{"formula": "NiRuSi4", "sg": "No. 123", "case": "(101) slab, 6.4 Å thick layer", "xc": "r²SCAN", "DOS near EF (about ±0.2 eV) [states/eV per atom]": 0.375}